Calculations on interstitial hydrogen in amorphous indium tin zinc oxide (In:Sn:Zn = 4:1:1) (sample #3, 150 atoms) with r2SCAN + transition-state theory (remark: a learned potential made the glass; not checked against measurements) yield an isotope ratio of diffusion coefficients D$_H$/D$_D$ at T = 100 °C of 2.4, an isotope ratio of diffusion coefficients D$_H$/D$_D$ at T = 200 °C of 1.7, an isotope ratio of diffusion coefficients D$_H$/D$_D$ at T = 300 °C of 1.4 and an isotope ratio of diffusion coefficients D$_H$/D$_D$ at T = 400 °C of 1.2.
Calculations on interstitial hydrogen in amorphous indium gallium zinc oxide (In:Ga:Zn = 3:1:1) (sample #7, 168 atoms) with r2SCAN + transition-state theory (remark: a learned potential made the glass; not checked against measurements) yield an isotope ratio of diffusion coefficients D$_H$/D$_D$ at T = 100 °C of 1.5, an isotope ratio of diffusion coefficients D$_H$/D$_D$ at T = 200 °C of 1.5, an isotope ratio of diffusion coefficients D$_H$/D$_D$ at T = 300 °C of 1.5 and an isotope ratio of diffusion coefficients D$_H$/D$_D$ at T = 400 °C of 1.4.